Simulation summary

* LiNbFeSn (space group F-43m), +1% (001) biaxial strain, out-of-plane dimension fixed: PBEsol calculated band gap Eg 0.62 eV
* Mn3CoGa4 (space group P4/mmm): PBEsol calculated band gap Eg 0.00 eV
* Sn2Si4C5Ge (space group Pmm2), under an applied pressure of 10 GPa: r2SCAN calculated band gap Eg 0.00 eV
* SnSb4Te7 (space group P-3m1): TPSSh (remark: doubtful) calculated band gap Eg 0.48 eV
* Cu2ZnSnSe2Te2 (space group C2): PBEsol calculated band gap Eg 0.00 eV
* Pt4Pd4Ga (space group I4/mmm), fixed Pt4Ni4Ga cell: HSE06 calculated band gap Eg 0.00 eV
* Co6NiTa2V2 (space group P3m1): HSEsol calculated band gap Eg 0.00 eV
* K2PdF3Br (space group Amm2): rMGGAC calculated band gap Eg 1.79 eV
* PbSn2HgSe4 (space group Imma), Imma order with 46% unlike pairs: r2SCAN calculated band gap Eg 0.00 eV
* Xe (space group P6_3/mmc): LDA calculated band gap Eg 5.85 eV; vs measured: Xe (solid, Fm-3m): band gap = 9.28 eV (exciton absorption spectrum)
* Ca4AgSnN2 (space group Amm2), +2.4% uniaxial strain along [001], other dimensions held: r2SCAN calculated band gap Eg 0.00 eV
* Mn2CoSn (space group F-43m), under an applied pressure of 20 GPa: GW (G₀W₀@PBEsol) (remark: doubtful) calculated band gap Eg 0.00 eV